| Compound | Symmetry | Functional | Result |
|---|---|---|---|
| TiMoN | P4/mmm | PET-OMat-S (machine-learned potential) | polycrystalline shear modulus in the Voigt-Reuss-Hill approximation 82.35 GPa; Young's modulus (Voigt–Reuss–Hill average) 222.1 GPa; elastic constant C11 309.1 GPa; elastic constant C12 229.2 GPa; elastic constant C13 176.8 GPa; elastic constant C33 420.7 GPa |
| ordered Hf₀.₅Zr₀.₅MoSi | Cm | HSE03 | calculated band-gap energy 0.0 eV |